Calculated properties

fluorite-type Sn2Pt, Ag_Sn, 1/16 substitution
functional: DFT (r2SCAN)
remark: doubtful
energy of substitution: 0.15 eV

V2Pt9Ag (P4/mmm), Ir substituting for Pt (site 1 of 4), 1 in 18
functional: MACE-MPA-0 (machine-learned potential)
energy of substitution: 0.74 eV

wurtsalt ZrZnN2, P_N (6-fold site), 1/18 substitution
functional: DFT (r2SCAN)
energy of substitution: 1.28 eV

cadmium indate (No. 141), Ca_Cd, 1/4 substitution
functional: DFT (PBEsol)
energy of substitution: -3.94 eV